| crystal | symmetry | case | functional | result |
|---|---|---|---|---|
| AgVSb | P4/nmm | 121Sb Mössbauer spectrum | r2SCAN | isomer shift against InSb (Sb) -0.80 mm/s; quadrupole coupling (Sb) 7.50 mm/s; field gradient Vzz (Sb) -17.1 ×10²¹ V/m²; field gradient's asymmetry (Sb) 0.00 |
| AlCu6Y12 | Im-3 | - | r2SCAN | field gradient Vzz (Al) 0.00 ×10²¹ V/m² |
| ordered PtIn0.5Al0.5 | P6_3/mmc | - | r2SCAN | reflectance (450 nm) 52 %; reflectance (550 nm) 52 %; reflectance (633 nm) 57 %; reflectance (650 nm) 57 % |
| NaBaP3O9·3H2O | P-1 | - | r2SCAN | gap slope with pressure 95.2 meV/GPa; theoretical gap slope with log volume -2.73 eV; theoretical least direct gap slope with log volume -2.62 eV; hydrostatic bulk modulus 28.6 GPa |
| SnCu3Sr2Ge4 | P-4m2 | - | r2SCAN | permittivity at 633 nm (ε1) 2.4; permittivity at 633 nm (ε2) 19 |
| TiSrRbF6 | Imma | - | HSE06 | theoretical least direct gap 3.29 eV |
| Rh3In2O8 | C2/m | - | r2SCAN | mean Bader basin volume (In) 13.3 Å³; mean Bader basin volume (Rh) 11.2 Å³; mean Bader basin volume (O) 11.8 Å³ |
| LaHfB4 | P6/mmm | - | r2SCAN | states at Fermi level with spin-orbit coupling 0.30 per eV per atom; cohesive energy with spin-orbit coupling 6.48 eV/atom |
| CeLa2Cs2S6 | C2/m | - | r2SCAN+rVV10 shifted to the HSE06 gap | theoretical onset above band gap 0.15 eV; onset of direct absorption at 10 per μm 2.91 eV; direct absorption at 589 nm 0.00 per μm; efficiency of an ideal solar cell 0.5 μm thick by direct absorption 8.5 % |
| Tl3NbBr2F6 | P-3m1 | - | r2SCAN | nearest neighbours (Nb–F) 1.91 Å; nearest neighbours (Tl–F) 3.12 Å; nearest neighbours (Tl–Br) 3.28 Å |
| In2Zn9La | R-3m | - | r2SCAN | colour CIELAB (L*) 90; colour CIELAB (a*) -1; colour CIELAB (b*) 1; colour CIELAB (C*) 2 |
| CsTlCo2Cl8 | P-1 | - | r2SCAN+U+rVV10 | sizes of spin moments (with spin-orbit coupling, Co) 2.84 μB; sizes of spin moments (with spin-orbit coupling, Cl) 0.17 μB |
| LaI2F | P6_3/mmc | - | r2SCAN+rVV10 shifted to the HSE06 gap | onset of direct absorption at 1 per μm 3.74 eV; theoretical onset above band gap 0.04 eV; onset of direct absorption at 10 per μm 4.25 eV; direct absorption at 589 nm 0.00 per μm; efficiency of an ideal solar cell 0.5 μm thick by direct absorption 0.4 % |
| NaCmTiO4 | P4/nmm | - | r2SCAN shifted to the HSE06 gap | refractive index at 589 nm (across c) 2.07; refractive index at 589 nm (along c) 2.12 |
| CrSrKCl6 | P-31c | - | r2SCAN+U+rVV10 shifted to the HSE06 gap | refractive index at long wavelengths 1.70; electronic permittivity 2.88; refractive index at 589 nm 1.73; birefringence at long wavelengths 0.019; birefringence at 589 nm 0.020; Abbe number 30 |
| Sc6CS2 | P2_1/c | - | r2SCAN | volume 19 Å³ per atom |
| HfFeF6 | Immm | - | r2SCAN+U | density 4.30 g/cm³ |
| In3PtY3Si2 | P-62m | - | r2SCAN | field gradient Vzz (Y) 1.16 ×10²¹ V/m²; field gradient's asymmetry (Y) 0.38; field gradient Vzz (In) -9.80 ×10²¹ V/m²; field gradient's asymmetry (In) 0.14; quadrupole coupling size (In) 183 MHz; highest NQR line (In) 30.5 MHz |
| MgCN2 | I-42d | - | r2SCAN | electrons per atom (filled shells, C 2p) 1.9; band centre from the valence band top (filled shells, C 2p) -4.45 eV; electrons per atom (filled shells, N 2p) 4.2; band centre from the valence band top (filled shells, N 2p) -2.95 eV |
| ZnBaTeO5 | C2/c | - | r2SCAN | nearest neighbours (Te–O) 1.92 Å; nearest neighbours (Zn–O) 1.95 Å; nearest neighbours (Ba–O) 2.65 Å |
| BiVO5P | P-1 | - | r2SCAN+U shifted to the HSE06 gap | theoretical onset above band gap 0.11 eV; onset of direct absorption at 10 per μm 2.47 eV; direct absorption at 589 nm 0.00 per μm; efficiency of an ideal solar cell 0.5 μm thick by direct absorption 16.9 % |
| AuGe13Si17P | P1 | - | r2SCAN | volume 21 Å³ per atom |
| La3RhTe2 | I4/mmm | - | r2SCAN+rVV10 | resistivity times mean free path along worst axis 56.3 ×10⁻¹⁶ Ω m² |
| Yb2Se3 | Fddd | - | r2SCAN+rVV10 | resistivity times mean free path along worst axis 114 ×10⁻¹⁶ Ω m² |